Simulation summary

Compound & System & Functional & Remark & Result \\
\hline
anatase TiO$_2$ co-doped with 1 Gd on Ti and 1 F on O sites per 8 formula units & lowest arrangement found, stress-free, space group Cm, the ideal anatase cell's axes a ≤ b, single domain at 0 K and fixed strain & r2SCAN+rVV10 with PBEsol's Born charges and ε∞ & this method missed its lab check; a very soft mode makes the permittivity uncertain along one axis; functionals disagree over twofold along one direction; the cell is polar, so this may be a frozen ferroelectric's response & Tr(ε$_{static}$)/3 79.6; static dielectric constant ε$_0$ in the a direction 38.3; static dielectric constant along b 176; static ε$_r$ along c 24.1 \\
Ba-doped m-HfO$_2$ (P21/c), 3.12 cat% Ba, with 1.56% compensating O vacancies & clamped to the polar phase's (111) plane at +1% biaxial strain, in its own lowest orientation, one quasi-random Hf31BaO63 cell & DFT (LDA) & not checked against measurements & mean static relative permittivity at constant strain 18.6; static permittivity normal to the film at fixed strain, with its long axis at about 55° to the film's normal, its twofold axis at about 55° to the film's normal and the normal within its obtuse angle 20.1; tr(ε$_∞$)/3 5.15; lowest eigenvalue of the clamped static dielectric tensor 16.2; intermediate principal value of the clamped static dielectric tensor 19.2; largest eigenvalue of the static dielectric tensor at fixed strain 20.4 \\